crystal & space group & case & theory & remark & result \\
\hline
orthorhombic In1 Pd2 Rh1 Sn2 Y3 & Amm2 & (010)-oriented surface, 13.3 Å slab & HSE06 & doubtful & electronic density of states near the Fermi level (within about 0.2 eV) 0.280 states/eV per atom \\
RuRhCo & I4mm & (110) surface, 9.3 Å film & PBEsol & doubtful & electronic density of states near the Fermi level (within about 0.2 eV) 1.458 states/eV per atom; spin polarisation of the electronic states near the Fermi level -16.21 %; maximum local spin moment 1.451 μB \\
tetragonal Co3 Si1 & I4/mmm & (100)-oriented surface, 3.5 Å slab & r2SCAN & - & electronic density of states near the Fermi level (within about 0.2 eV) 0.468 states/eV per atom; spin polarisation of the electronic states near the Fermi level -28.44 %; maximum local spin moment 1.805 μB \\
orthorhombic Ge1 Ti5 & Cmmm & (100)-oriented surface, 7.8 Å slab & HISS & - & electronic density of states near the Fermi level (within about 0.2 eV) 0.488 states/eV per atom \\
hexagonal Ag1 Cu1 Sr1 & P6̄m2 & (112̄0)-oriented surface, 8.9 Å slab & LDA & - & electronic density of states near the Fermi level (within about 0.2 eV) 0.469 states/eV per atom \\
trigonal C1 Hf1 N1 Nb1 & P3m1 & - & r2SCAN+SOC & - & electronic density of states near the Fermi level (within about 0.2 eV) 0.278 states/eV per atom \\
kullerudite (nickel diselenide) & - & (001)-oriented surface, 9.1 Å slab & SCAN+rVV10 & - & electronic density of states near the Fermi level (within about 0.2 eV) 0.709 states/eV per atom \\
Ag5 Sc6 Sn1 & - & (001) thin film, ≈7-Å-thick layer, film plane {110} in the underlying cubic frame, outermost Ag exchanged for Cd & v2-sregTM & - & electronic density of states near the Fermi level (within about 0.2 eV) 1.193 states/eV per atom \\
TiCoNiZn & F-43m & (110) surface, 6.1 Å film & r2SCAN+rVV10 & - & electronic density of states near the Fermi level (within about 0.2 eV) 0.812 states/eV per atom \\
half-Heusler MgCuSb & F-43m & (110) surface, 10.9 Å film & PBEsol & - & electronic density of states near the Fermi level (within about 0.2 eV) 0.182 states/eV per atom \\
tetragonal Nb6 Pt1 V1 & I4/mmm & (100)-oriented surface, 9.1 Å slab & PBEsol & - & electronic density of states near the Fermi level (within about 0.2 eV) 1.036 states/eV per atom \\
orthorhombic Ru2 Ta3 W1 & Imma & (001)-oriented surface, 13.4 Å slab & PBEsol & - & electronic density of states near the Fermi level (within about 0.2 eV) 0.684 states/eV per atom \\